Calculated properties

orthorhombic Sr11Bi10 [Immm, no. 71] by r2SCAN+rVV10 -> net moment 0.0 μB per atom
orthorhombic MgCuZn [Imma, no. 74] by r2SCAN meta-GGA -> net moment 0.0 μB per atom
CdI2-type anhydrous magnesium chloride by r2SCAN+rVV10 -> net moment 0.0 μB per atom
cubic Sc2InS4 [Fd-3m, no. 227] by HSE06 hybrid DFT -> calculated band gap 0.0 eV